Simulation summary

compound & space group & system & method & remark & result \\
\hline
Sr$_3$ZnNb$_2$O$_9$ & P$\bar{3}$m1, #164 & - & DFT-LDA & doubtful: it includes the strain energy of another functional's geometry & energy of formation -3.11 eV per atom \\
TaCu2Al & P4mm & (110) surface, 9.9 Å film & GGA-PBEsol & - & density of states within about 0.2 eV of the Fermi level 0.525 states/eV per atom \\